[SCAN] Ca₃Zr₃Sn₂C₂ (space group P4̄m2), biaxial ε_∥ = -0.5%, (100) plane: density of states within about 0.2 eV of the Fermi level = 0.478 states/eV per atom
[LDA] SnSiGeO₆ (space group P2): lattice constant a = 5.327 Å, lattice constant b = 5.963 Å, lattice constant c = 5.451 Å, density = 3.438 g/cm³, mean distance to the nearest neighbour = 1.682 Å, β of the conventional cell = 118.4 °